Relaxed structures from a DFT study of these cases:
- F on N's site with added H near the interface of Si3N4 on the polar faces of GaN
- F on N's site near the interface of Si3N4 on the polar faces of GaN

They can include metastable forms and reference structures, such as a clean host or a free molecule. Learned potentials proposed many of the starting structures, and made any amorphous part.

A periodic cell (FGa75H22N145Si50, charge +1), relaxed in r2SCAN:
293
Lattice="11.4786 0 0 -0.4415 11.4701 0 -0.2932 -0.2245 23.9293" pbc="T T T"
H 7.253 10.355 0.007
N 10.16 1.23 0.439
N 0.027 6.626 0.545
N 9.182 4.399 0.681
N 6.14 4.965 0.739
N 1.681 0.427 0.839
N 6.997 1.96 0.791
N 3.836 2.712 0.828
N 0.753 3.56 0.83
N 3.026 5.765 0.823
N 2.162 8.854 0.825
N 10.54 9.63 0.784
N 4.302 11.094 0.776
N 8.313 7.343 0.915
N 5.262 8.073 0.883
N 7.424 10.416 1
Ga 8.742 2.496 1.237
Ga 0.399 1.676 1.347
Ga 4.737 6.219 1.318
Ga 1.776 7.026 1.349
Ga 10.139 7.835 1.345
Ga 9.242 10.978 1.305
Ga 6.527 0.275 1.438
Ga 3.367 0.905 1.439
Ga 5.689 3.16 1.387
Ga 2.57 4.075 1.442
Ga 10.947 4.872 1.41
Ga 7.843 5.552 1.45
Ga 0.839 10.181 1.384
Ga 7.025 8.623 1.497
Ga 3.906 9.349 1.459
N 0.355 1.737 3.329
N 8.798 2.507 3.263
N 10.965 4.837 3.335
N 4.798 6.243 3.286
N 1.697 7.092 3.348
N 10.101 7.847 3.314
N 9.228 10.936 3.289
N 6.535 0.19 3.393
N 3.469 0.943 3.391
N 5.652 3.238 3.351
N 2.56 3.991 3.389
N 7.867 5.551 3.378
N 7.007 8.614 3.429
N 3.923 9.357 3.412
N 0.827 10.116 3.366
Ga 5.234 8.02 3.749
Ga 7.02 1.99 3.945
Ga 3.012 5.788 3.945
Ga 1.68 0.452 3.982
Ga 10.093 1.24 3.983
Ga 3.896 2.731 4.012
Ga 0.793 3.505 3.984
Ga 9.21 4.269 3.976
Ga 6.101 4.998 3.994
Ga -0.052 6.603 4.011
Ga 8.347 7.334 4.013
Ga 2.132 8.857 4.024
Ga 10.537 9.647 3.972
Ga 7.465 10.436 3.984
Ga 4.347 11.176 4.049
F 5.367 7.444 5.583
N 10.102 1.246 5.947
N 7.031 1.971 5.918
N 0.789 3.513 5.942
N 9.214 4.296 5.929
N 6.138 4.937 5.945
N 2.991 5.787 5.923
N 10.547 9.651 5.936
N 7.506 10.467 5.934
N 1.681 0.466 5.959
N 3.89 2.776 5.968
N -0.056 6.602 5.961
N 8.308 7.373 5.964
N 2.2 8.889 5.98
N 4.323 11.277 5.985
Ga 6.571 0.217 6.598
Ga 3.415 1.025 6.628
Ga 0.374 1.741 6.627
Ga 8.771 2.506 6.584
Ga 5.687 3.172 6.594
Ga 2.533 4.007 6.598
Ga 10.977 4.803 6.591
Ga 7.875 5.557 6.566
Ga 4.724 5.982 6.649
Ga 1.726 7.102 6.604
Ga 10.107 7.886 6.606
H 5.432 9.138 6.577
Ga 0.819 10.161 6.628
Ga 9.257 10.945 6.611
Ga 7.112 8.74 6.651
Ga 3.853 9.567 6.71
N 8.759 2.502 8.535
N 5.664 3.236 8.543
N 10.993 4.798 8.54
N 7.879 5.57 8.499
N 4.792 6.298 8.522
N 1.719 7.1 8.538
N 6.546 0.194 8.559
N 3.439 0.983 8.582
N 0.389 1.737 8.597
N 2.575 4.031 8.555
N 10.11 7.91 8.551
N 7.018 8.629 8.558
N 3.862 9.385 8.611
N 0.813 10.156 8.594
N 9.217 10.918 8.569
Ga 9.208 4.303 9.132
Ga -0.055 6.604 9.145
Ga 8.349 7.345 9.145
Ga 5.231 8.104 9.137
Ga 10.087 1.237 9.205
Ga 6.997 1.982 9.198
Ga 3.893 2.762 9.232
Ga 6.143 5.011 9.174
Ga 2.999 5.809 9.216
Ga 7.451 10.419 9.217
Ga 4.317 11.176 9.215
Ga 1.702 0.451 9.297
Ga 0.83 3.521 9.252
Ga 2.11 8.867 9.259
Ga 10.542 9.688 9.297
N 8.349 7.376 11.048
N 10.062 1.246 11.14
N 9.198 4.344 11.052
N 6.141 4.988 11.111
N 3.007 5.807 11.147
N -0.057 6.638 11.06
N 5.244 8.048 11.067
N 4.277 11.106 11.135
N 6.994 1.965 11.159
N 3.895 2.763 11.178
N 0.828 3.532 11.242
N 2.14 8.835 11.199
N 7.43 10.401 11.17
N 1.714 0.431 11.271
N 10.553 9.747 11.323
Ga 6.478 0.164 11.735
Ga 8.775 2.569 11.706
Ga 10.959 4.872 11.662
Ga 7.873 5.623 11.73
Ga 4.798 6.256 11.714
Ga 10.096 7.901 11.744
Ga 6.998 8.588 11.708
Ga 5.667 3.218 11.789
Ga 1.673 7.052 11.832
Ga 3.932 9.286 11.761
Ga 3.481 0.972 11.886
Ga 0.35 1.715 11.861
Ga 2.603 4.055 11.935
Ga 9.129 11.006 11.89
Ga 0.927 10.109 12.031
H 0.207 1.518 13.396
H 3.731 1.121 13.458
N 6.105 -0.002 13.56
N 8.947 2.95 13.554
N 10.795 5.198 13.59
N 8.082 5.773 13.639
N 5.016 6.1 13.603
N 10.001 7.818 13.635
N 6.985 8.279 13.593
N 1.405 7.121 13.746
N 4.062 8.679 13.744
N 2.956 4.275 13.801
N 9.032 -0.012 13.936
N 5.585 3.131 13.869
H -0.014 4.532 14.009
N 1.569 9.81 13.962
H 6.557 3.383 14.09
Si 9.152 4.571 14.09
H 4.266 9.615 14.13
Si 8.403 7.418 14.154
Si 5.499 7.608 14.2
Si -0.216 6.833 14.273
Si 4.561 4.647 14.362
H 0.452 2.653 14.455
Si 2.386 8.331 14.487
H 9.33 10.963 14.491
Si 5.611 1.328 14.594
Si 6.966 11.168 14.627
Si 8.842 1.712 14.717
N 0.554 3.397 15.15
N 7.266 1.368 15.29
Si 2.178 3.9 15.27
Si 0.896 10.592 15.257
N 1.522 0.8 15.504
N 10.671 10.637 15.679
N 3.372 2.731 15.846
N 9.207 4.321 15.755
N 4.66 0.451 15.908
N 10.103 1.831 15.91
N 5.696 7.641 15.908
N 8.471 7.853 15.858
N 6.592 10.164 15.929
N -0.384 6.782 16.019
N 4.714 4.826 16.09
Si 10.62 3.454 16.176
N 2.807 8.035 16.172
Si -0.099 0.797 16.285
Si 3.022 1.169 16.279
H 9.046 5.108 16.37
N 1.957 5.249 16.397
Si 7.041 8.578 16.446
Si 9.807 7.577 16.901
Si 4.378 7.919 16.905
N 1.291 10.02 16.897
Si 5.273 10.853 16.922
Si 4.542 3.333 16.983
H 6.431 2.057 17.069
Si 3.45 5.386 17.204
Si 0.505 5.745 17.156
Si -0.362 10.188 17.3
N 4.25 9.568 17.534
N 11.08 4.201 17.616
Si 2.513 9.16 17.606
N 5.699 2.351 17.721
H 6.811 6.037 17.836
N 2.591 1.343 17.926
N 10.306 8.906 17.943
N -0.142 0.306 18.005
N 9.399 6.425 18.088
N 4.067 6.689 18.104
N 6.859 0.108 18.173
N 3.498 3.993 18.199
N 7.089 8.755 18.156
H 2.044 0.602 18.337
H 8.751 2.127 18.638
N 0.608 6.738 18.592
Si 7.928 5.98 18.792
Si 2.669 2.722 18.933
Si 7.376 10.348 18.882
Si 5.919 1.259 19.149
N 9.644 2.194 19.12
Si 10.065 3.875 19.051
N 8.357 4.412 19.327
N 2.11 8.84 19.339
Si 10.363 0.673 19.417
Si 10.568 6.501 19.373
N 8.981 10.66 19.507
Si 10.114 9.285 19.647
Si 6.504 8.112 19.72
Si 4.278 6.265 19.826
Si 1.609 7.258 19.944
N 4.979 -0.079 19.952
N 1.296 3.017 19.963
N 3.809 2.29 20.119
N 10.927 4.967 20.078
N 5.433 4.89 20.167
N 7.501 6.847 20.248
N 2.568 5.849 20.275
N 9.902 7.76 20.32
N 4.897 7.911 20.277
N 6.641 9.741 20.319
N 6.401 2.458 20.367
Si 7.119 4.02 20.425
N 2.143 0.308 20.508
Si 1.125 4.644 20.61
N -0.027 9.877 20.604
Si 1.718 10.053 20.585
Si 4.897 3.355 20.746
Si 3.776 0.73 20.79
Si 4.782 9.722 20.803
Si 1.13 1.587 21.05
N 10.989 0.926 21.134
H -0.387 10.691 21.118
Si 8.695 7.362 21.468
H 0.166 8.225 21.525
N 0.707 7.361 21.568
N 3.139 9.864 21.681
Si 7.263 10.081 21.914
N 8.364 0.273 22.143
N 7.371 4.285 22.163
N 0.772 4.821 22.321
N 8.206 8.733 22.328
N 4.519 3.629 22.406
N 9.547 6.018 22.365
N 5.533 10.134 22.409
H 7.56 0.82 22.474
N 4.079 0.932 22.469
Si 9.803 1.25 22.487
N 1.674 2.291 22.536
N 10.119 3.024 22.517
H 5.505 6.113 22.558
Si -0.163 6.23 22.643
Si 8.972 4.387 22.828
Si 5.799 4.708 22.915
Si 4.053 10.822 22.949
Si 3.427 2.4 23.032
Si 0.377 3.343 23.035
H 1.921 8.632 23.73
H 10.18 9.387 23.691
H 7.984 7.257 23.83
H 5.004 7.93 23.792

A periodic cell (FGa75H22N145Si50, charge +1), relaxed in r2SCAN:
293
Lattice="11.4786 0 0 -0.4415 11.4701 0 -0.2932 -0.2245 23.9293" pbc="T T T"
H 7.219 10.269 0.026
N 10.139 1.238 0.44
N 0.014 6.632 0.543
N 9.168 4.41 0.686
N 1.662 0.443 0.824
N 6.977 1.972 0.796
N 3.821 2.726 0.827
N 0.747 3.573 0.832
N 6.115 4.99 0.766
N 2.118 8.859 0.772
N 10.505 9.64 0.767
N 4.285 11.119 0.751
N 3.046 5.785 0.883
N 8.28 7.363 0.939
N 5.244 8.088 0.89
N 7.393 10.4 1.013
Ga 8.723 2.504 1.238
Ga 0.38 1.688 1.345
Ga 1.762 7.038 1.348
Ga 10.118 7.844 1.336
Ga 0.807 10.193 1.35
Ga 9.207 10.98 1.302
Ga 6.508 0.277 1.425
Ga 3.348 0.916 1.428
Ga 5.672 3.176 1.394
Ga 10.935 4.88 1.411
Ga 4.742 6.267 1.404
Ga 3.864 9.364 1.39
Ga 2.565 4.088 1.455
Ga 7.831 5.561 1.459
Ga 6.977 8.618 1.571
N 0.333 1.75 3.325
N 8.779 2.507 3.263
N 10.952 4.837 3.334
N 1.679 7.099 3.341
N 10.087 7.85 3.303
N 3.826 9.425 3.295
N 0.773 10.139 3.332
N 9.189 10.939 3.291
N 6.511 0.195 3.387
N 3.442 0.973 3.383
N 5.637 3.265 3.359
N 2.554 4.015 3.405
N 7.86 5.551 3.386
N 4.803 6.342 3.415
N 6.954 8.608 3.501
Ga 6.999 1.994 3.941
Ga 5.13 8.156 3.919
Ga 1.656 0.46 3.964
Ga 10.073 1.24 3.977
Ga 3.884 2.746 4.015
Ga 0.786 3.513 3.984
Ga 9.201 4.264 3.978
Ga 6.095 5.024 4.02
Ga 3.007 5.816 3.965
Ga -0.063 6.603 4.003
Ga 8.344 7.328 4.016
Ga 2.075 8.883 3.979
Ga 10.503 9.651 3.961
Ga 7.432 10.433 3.994
Ga 4.309 11.184 4.009
H 4.59 8.631 5.453
N 1.669 0.462 5.945
N 10.088 1.22 5.944
N 7.023 1.929 5.917
N 0.802 3.504 5.943
N 9.222 4.256 5.931
N 3.042 5.807 5.944
N 2.045 8.891 5.939
N 10.502 9.646 5.928
N 3.893 2.753 5.971
N 6.154 4.909 5.958
N -0.019 6.557 5.951
N 8.458 7.299 5.954
N 7.446 10.389 5.955
N 4.315 11.217 5.965
F 5.857 7.494 6.337
Ga 6.546 0.178 6.603
Ga 3.412 0.995 6.616
Ga 0.368 1.732 6.619
Ga 8.761 2.48 6.586
Ga 5.691 3.146 6.593
Ga 2.548 4.003 6.602
Ga 10.981 4.779 6.591
Ga 7.9 5.526 6.571
Ga 1.732 7.088 6.597
Ga 10.191 7.854 6.603
Ga 3.742 9.498 6.568
Ga 0.759 10.173 6.617
Ga 9.225 10.931 6.613
Ga 4.768 5.964 6.708
Ga 7.333 8.646 6.685
N 8.759 2.483 8.537
N 5.67 3.206 8.544
N 10.997 4.78 8.541
N 7.883 5.552 8.505
N 1.731 7.074 8.532
N 3.913 9.327 8.475
N 6.553 0.172 8.557
N 3.446 0.95 8.568
N 0.389 1.718 8.59
N 2.577 4.003 8.557
N 4.787 6.231 8.585
N 10.13 7.893 8.552
N 7.045 8.625 8.558
N 0.822 10.139 8.583
N 9.221 10.901 8.57
Ga 9.214 4.283 9.135
Ga -0.041 6.585 9.149
Ga 5.255 8.054 9.104
Ga 10.091 1.22 9.205
Ga 6.999 1.957 9.2
Ga 3.899 2.732 9.226
Ga 6.154 4.972 9.195
Ga 2.998 5.776 9.233
Ga 8.37 7.321 9.156
Ga 2.14 8.845 9.213
Ga 7.459 10.405 9.226
Ga 4.324 11.124 9.166
Ga 1.706 0.433 9.284
Ga 0.831 3.499 9.251
Ga 10.554 9.671 9.298
N 5.252 8.031 11.042
N 10.066 1.231 11.14
N 9.204 4.328 11.055
N 6.151 4.962 11.128
N -0.052 6.622 11.062
N 8.356 7.359 11.053
N 4.282 11.071 11.096
N 6.997 1.945 11.16
N 3.898 2.741 11.173
N 0.83 3.514 11.241
N 3.006 5.787 11.159
N 2.155 8.821 11.164
N 7.436 10.386 11.174
N 1.716 0.415 11.254
N 10.559 9.733 11.319
Ga 6.474 0.144 11.725
Ga 8.778 2.553 11.707
Ga 10.965 4.855 11.666
Ga 7.879 5.606 11.737
Ga 4.803 6.239 11.705
Ga 10.103 7.888 11.745
Ga 7.002 8.572 11.701
Ga 3.941 9.262 11.745
Ga 5.668 3.195 11.793
Ga 1.679 7.041 11.826
Ga 3.486 0.943 11.863
Ga 0.355 1.698 11.858
Ga 2.605 4.034 11.937
Ga 9.134 10.992 11.893
Ga 0.938 10.093 12.012
H 3.718 1.083 13.434
H 0.217 1.503 13.393
N 6.1 -0.004 13.552
N 8.949 2.944 13.554
N 10.797 5.193 13.592
N 8.084 5.767 13.644
N 5.016 6.095 13.597
N 10 7.814 13.635
N 6.984 8.272 13.587
N 1.403 7.123 13.74
N 4.064 8.673 13.73
N 2.951 4.27 13.801
N 9.032 -0.019 13.935
N 5.58 3.123 13.871
H -0.013 4.528 14.016
N 1.57 9.81 13.95
H 6.552 3.377 14.091
Si 9.154 4.564 14.093
H 4.269 9.612 14.11
Si 8.403 7.414 14.154
Si 5.498 7.601 14.195
Si -0.215 6.831 14.273
Si 4.556 4.644 14.359
H 0.45 2.65 14.461
Si 2.387 8.332 14.479
H 9.329 10.956 14.493
Si 5.614 1.325 14.594
Si 6.963 11.163 14.619
Si 8.843 1.706 14.716
N 0.552 3.393 15.156
Si 0.896 10.592 15.247
N 7.266 1.362 15.284
Si 2.175 3.901 15.272
N 1.524 0.799 15.501
N 10.671 10.638 15.672
N 3.371 2.735 15.848
N 9.203 4.316 15.758
N 4.66 0.456 15.906
N 10.102 1.828 15.911
N 5.694 7.642 15.904
N 8.468 7.855 15.856
N 6.589 10.165 15.926
N -0.388 6.783 16.018
N 4.71 4.831 16.086
Si 10.616 3.452 16.182
N 2.808 8.039 16.163
Si -0.097 0.797 16.281
Si 3.021 1.173 16.279
H 9.04 5.105 16.369
N 1.951 5.254 16.395
Si 7.038 8.581 16.444
Si 9.803 7.58 16.9
Si 4.376 7.924 16.9
N 1.289 10.019 16.888
Si 5.272 10.858 16.92
Si 4.538 3.341 16.983
H 6.429 2.066 17.067
Si 3.446 5.394 17.199
Si 0.5 5.747 17.158
Si -0.363 10.189 17.295
N 4.248 9.572 17.529
N 11.075 4.206 17.619
Si 2.511 9.164 17.601
N 5.698 2.362 17.72
H 6.806 6.041 17.839
N 2.586 1.352 17.924
N 10.301 8.91 17.94
N -0.143 0.307 18.001
N 9.392 6.43 18.09
N 4.061 6.697 18.1
N 6.856 0.117 18.17
N 3.493 4.003 18.195
N 7.084 8.761 18.154
H 2.038 0.612 18.337
H 8.743 2.135 18.639
N 0.601 6.744 18.592
Si 7.921 5.987 18.797
Si 2.661 2.735 18.929
Si 7.372 10.356 18.878
Si 5.917 1.273 19.148
N 9.64 2.201 19.115
Si 10.058 3.883 19.056
N 8.351 4.422 19.34
N 2.103 8.85 19.334
Si 10.359 0.68 19.413
Si 10.56 6.51 19.375
N 8.977 10.668 19.502
Si 10.108 9.294 19.643
Si 6.497 8.123 19.719
Si 4.272 6.277 19.824
N 4.972 -0.062 19.944
Si 1.601 7.269 19.943
N 1.287 3.03 19.96
N 3.8 2.309 20.117
N 10.921 4.977 20.082
N 5.424 4.904 20.168
N 7.492 6.859 20.25
N 2.561 5.861 20.275
N 9.893 7.77 20.321
N 4.889 7.924 20.272
N 6.635 9.753 20.315
N 6.392 2.473 20.371
Si 7.108 4.036 20.436
N 2.134 0.323 20.5
Si 1.12 4.655 20.611
N -0.032 9.888 20.599
Si 1.712 10.068 20.577
Si 3.767 0.748 20.779
Si 4.888 3.37 20.751
Si 4.775 9.737 20.796
Si 1.121 1.6 21.047
N 10.98 0.938 21.133
H -0.393 10.699 21.117
Si 8.684 7.375 21.471
H 0.159 8.237 21.523
N 0.698 7.372 21.567
N 3.133 9.884 21.669
Si 7.253 10.098 21.913
N 8.354 0.288 22.14
N 7.351 4.304 22.178
N 0.768 4.834 22.324
N 8.193 8.747 22.328
N 4.505 3.649 22.41
N 9.535 6.03 22.367
N 5.524 10.154 22.401
H 7.549 0.833 22.472
N 4.07 0.955 22.455
Si 9.792 1.263 22.486
N 1.663 2.305 22.533
N 10.108 3.038 22.52
H 5.488 6.134 22.568
Si -0.175 6.24 22.642
Si 8.957 4.401 22.835
Si 5.775 4.732 22.936
Si 4.045 10.847 22.933
Si 3.415 2.417 23.031
Si 0.368 3.356 23.036
H 1.846 8.611 23.678
H 10.123 9.393 23.675
H 5.026 7.894 23.799
H 7.925 7.301 23.857

A periodic cell (FGa75H22N145Si50, charge +1), relaxed in r2SCAN:
293
Lattice="11.4786 0 0 -0.4415 11.4701 0 -0.2932 -0.2245 23.9293" pbc="T T T"
N 10.171 1.242 0.436
N 0.043 6.625 0.538
N 9.19 4.402 0.683
N 1.695 0.437 0.837
N 6.993 1.977 0.813
N 3.845 2.716 0.837
N 0.768 3.57 0.831
N 6.139 4.984 0.76
N 2.162 8.854 0.805
N 10.544 9.64 0.767
N 4.312 11.104 0.774
N 3.062 5.774 0.869
N 8.336 7.332 0.885
N 5.273 8.086 0.87
N 7.437 10.459 0.974
Ga 8.745 2.502 1.242
Ga 0.412 1.685 1.347
Ga 10.156 7.841 1.326
Ga 9.256 10.993 1.302
Ga 3.379 0.907 1.45
Ga 5.691 3.181 1.409
Ga 10.954 4.873 1.411
Ga 4.761 6.253 1.374
Ga 1.786 7.028 1.352
Ga 7.06 8.647 1.405
Ga 3.903 9.356 1.437
Ga 0.844 10.188 1.366
Ga 6.525 0.289 1.456
Ga 2.585 4.079 1.456
Ga 7.854 5.554 1.454
N 0.365 1.743 3.326
N 8.797 2.509 3.269
N 10.966 4.831 3.334
N 1.698 7.085 3.342
N 10.126 7.851 3.292
N 7.076 8.639 3.325
N 0.825 10.125 3.345
N 9.244 10.952 3.28
N 6.533 0.197 3.411
N 3.484 0.943 3.407
N 5.653 3.276 3.378
N 2.573 3.997 3.398
N 7.871 5.556 3.379
N 4.816 6.33 3.389
N 3.906 9.367 3.376
Ga 5.296 8.12 3.733
Ga 1.685 0.452 3.978
Ga 10.102 1.251 3.981
Ga 7.014 2.005 3.956
Ga 3.901 2.732 4.027
Ga 0.802 3.508 3.989
Ga 9.209 4.271 3.979
Ga 6.102 5.041 4.027
Ga 3.012 5.797 3.976
Ga -0.049 6.597 4.003
Ga 8.371 7.344 3.965
Ga 2.116 8.855 4
Ga 10.541 9.653 3.958
Ga 7.485 10.444 3.968
Ga 4.346 11.151 4.058
F 5.694 8.621 5.557
N 10.103 1.258 5.945
N 6.993 1.995 5.93
N 0.779 3.495 5.944
N 9.186 4.289 5.932
N 2.943 5.723 5.933
N 8.368 7.347 5.921
N 2.073 8.865 5.949
N 10.52 9.652 5.924
N 7.525 10.495 5.934
N 1.686 0.453 5.957
N 3.897 2.725 5.981
N 6.072 5.082 5.975
N -0.071 6.568 5.95
N 4.337 11.109 6.009
Ga 6.559 0.207 6.598
Ga 3.443 0.952 6.629
Ga 0.379 1.731 6.628
Ga 8.754 2.501 6.587
Ga 5.662 3.242 6.601
Ga 2.531 3.965 6.608
Ga 10.962 4.779 6.59
Ga 7.864 5.569 6.571
Ga 1.698 7.06 6.592
H 4.291 7.742 6.617
Ga 10.141 7.872 6.594
Ga 7.294 8.745 6.618
Ga 0.782 10.159 6.62
Ga 9.265 10.968 6.611
Ga 4.642 6.154 6.706
Ga 3.754 9.395 6.689
N 8.755 2.492 8.537
N 5.663 3.224 8.547
N 10.988 4.782 8.54
N 7.871 5.561 8.502
N 1.717 7.078 8.534
N 10.101 7.899 8.541
N 6.982 8.619 8.487
N 6.544 0.186 8.556
N 3.442 0.956 8.58
N 0.384 1.716 8.598
N 2.564 3.999 8.564
N 4.778 6.232 8.619
N 3.881 9.364 8.591
N 0.811 10.139 8.589
N 9.212 10.905 8.568
Ga 9.203 4.294 9.133
Ga -0.06 6.591 9.143
Ga 8.335 7.337 9.133
Ga 5.215 8.056 9.138
Ga 10.082 1.225 9.207
Ga 6.993 1.971 9.195
Ga 3.891 2.74 9.231
Ga 6.138 4.985 9.197
Ga 2.982 5.773 9.239
Ga 2.112 8.845 9.25
Ga 7.44 10.405 9.203
Ga 4.319 11.15 9.204
Ga 1.702 0.433 9.293
Ga 0.821 3.5 9.256
Ga 10.541 9.676 9.295
N 8.34 7.371 11.035
N 10.059 1.235 11.14
N 9.196 4.335 11.052
N 6.146 4.967 11.133
N -0.062 6.628 11.058
N 5.247 8.037 11.068
N 4.276 11.088 11.128
N 6.992 1.951 11.158
N 3.894 2.746 11.18
N 0.823 3.517 11.247
N 2.995 5.79 11.167
N 2.142 8.822 11.191
N 7.427 10.385 11.157
N 1.712 0.417 11.267
N 10.551 9.736 11.318
Ga 6.475 0.151 11.729
Ga 8.772 2.56 11.705
Ga 10.958 4.86 11.662
Ga 7.872 5.615 11.732
Ga 4.795 6.24 11.713
Ga 10.091 7.891 11.738
Ga 6.995 8.579 11.711
Ga 5.666 3.2 11.796
Ga 1.669 7.041 11.834
Ga 3.932 9.273 11.759
Ga 3.481 0.955 11.882
Ga 0.347 1.7 11.863
Ga 2.6 4.037 11.943
Ga 9.125 10.994 11.883
Ga 0.927 10.096 12.025
H 0.206 1.503 13.398
H 3.725 1.101 13.454
N 6.109 -0.008 13.557
N 8.948 2.945 13.553
N 10.797 5.193 13.59
N 8.087 5.77 13.64
N 5.016 6.094 13.605
N 10.001 7.813 13.63
N 6.987 8.274 13.593
N 1.404 7.117 13.748
N 4.064 8.672 13.742
N 2.958 4.265 13.806
N 9.035 -0.02 13.931
N 5.586 3.12 13.875
H -0.01 4.528 14.01
N 1.571 9.805 13.959
H 6.558 3.373 14.092
Si 9.154 4.565 14.091
H 4.268 9.609 14.126
Si 8.405 7.414 14.155
Si 5.5 7.601 14.2
Si -0.215 6.829 14.272
Si 4.562 4.64 14.364
H 0.455 2.65 14.457
Si 2.388 8.327 14.487
H 9.334 10.955 14.484
Si 5.617 1.321 14.596
Si 6.97 11.161 14.624
Si 8.846 1.706 14.715
N 0.557 3.392 15.153
N 7.271 1.36 15.288
Si 2.181 3.894 15.275
Si 0.902 10.59 15.254
N 1.53 0.797 15.505
N 10.677 10.636 15.676
N 9.209 4.317 15.755
N 4.666 0.449 15.909
N 10.106 1.827 15.909
N 3.377 2.728 15.853
N 5.7 7.638 15.908
N 8.476 7.851 15.858
N 6.597 10.161 15.929
N -0.382 6.78 16.017
N 4.719 4.823 16.091
Si 10.621 3.45 16.178
N 2.812 8.033 16.171
Si -0.093 0.795 16.283
Si 3.028 1.166 16.283
H 9.049 5.106 16.369
N 1.961 5.246 16.399
Si 7.045 8.575 16.445
Si 9.812 7.576 16.9
Si 4.382 7.917 16.904
N 1.296 10.019 16.894
Si 5.28 10.852 16.923
Si 4.548 3.332 16.986
H 6.438 2.057 17.071
Si 3.456 5.384 17.205
Si 0.509 5.743 17.155
Si -0.357 10.187 17.297
N 4.256 9.566 17.534
N 11.083 4.199 17.616
Si 2.518 9.16 17.605
N 5.707 2.353 17.724
H 6.817 6.032 17.838
N 2.6 1.34 17.93
N 10.311 8.905 17.941
N -0.136 0.305 18.003
N 9.405 6.423 18.088
N 4.072 6.688 18.104
N 6.865 0.108 18.173
N 3.505 3.993 18.201
N 7.095 8.754 18.155
H 2.051 0.601 18.342
H 8.755 2.128 18.644
N 0.615 6.738 18.589
Si 7.934 5.978 18.794
Si 2.677 2.722 18.935
Si 7.383 10.348 18.88
N 9.651 2.194 19.122
Si 10.072 3.875 19.054
Si 5.928 1.262 19.152
N 8.364 4.414 19.337
N 2.117 8.842 19.339
Si 10.371 0.673 19.417
Si 10.575 6.501 19.37
N 8.989 10.66 19.504
Si 10.122 9.286 19.644
Si 6.51 8.113 19.719
Si 4.285 6.267 19.826
Si 1.615 7.26 19.942
N 4.987 -0.074 19.952
N 1.303 3.018 19.964
N 3.815 2.295 20.124
N 10.937 4.968 20.078
N 5.439 4.893 20.172
N 7.508 6.85 20.248
N 2.574 5.851 20.274
N 9.912 7.76 20.317
N 4.903 7.913 20.276
N 6.647 9.742 20.316
N 6.408 2.461 20.374
Si 7.124 4.026 20.434
N 2.151 0.31 20.51
Si 1.135 4.645 20.608
N -0.019 9.88 20.602
Si 1.726 10.056 20.585
Si 3.784 0.735 20.792
Si 4.903 3.359 20.754
Si 4.79 9.726 20.801
N 10.998 0.929 21.135
Si 1.139 1.59 21.052
H -0.38 10.693 21.117
Si 8.705 7.365 21.462
H 0.174 8.228 21.522
N 0.716 7.364 21.566
N 3.148 9.869 21.681
Si 7.273 10.081 21.91
N 8.373 0.278 22.136
N 7.373 4.294 22.175
N 0.787 4.825 22.321
N 8.22 8.737 22.321
H 7.562 0.833 22.431
N 4.525 3.634 22.415
N 9.556 6.02 22.361
N 5.542 10.14 22.406
N 4.089 0.939 22.469
Si 9.812 1.257 22.486
N 1.683 2.295 22.538
N 10.128 3.032 22.515
H 5.506 6.121 22.565
Si -0.153 6.232 22.639
Si 8.979 4.391 22.83
Si 5.797 4.719 22.931
Si 4.064 10.829 22.948
Si 3.435 2.403 23.041
Si 0.388 3.349 23.036
H 1.912 8.621 23.711
H 10.174 9.399 23.674
H 8.031 7.195 23.797
H 4.98 7.898 23.776
H 6.971 10.27 23.911
